At the GGA-PBEsol level, InGa$_{3}$Al$_{2}$P$_{2}$As$_{4}$ (Pm) shows a density of 4.501 g/cm^3, an average nearest-neighbor distance ⟨d$_{NN}$⟩ of 2.411 Å, a lattice parameter a of 6.945 Å, a lattice parameter b of 4.008 Å, a cell parameter along the c axis of 9.804 Å and an angle between the a and c axes of the conventional cell of 90.11 °.
According to PBE+D3(BJ), a neutral Te$_\text{Se}$ center (3-fold site) in Sb$_{2}$SeTe$_{2}$ (P1) (30-atom simulation cell) has an average nearest-neighbor outward relaxation at the defect site of 0.050 Å and a max. displacement of host atoms of 0.060 Å.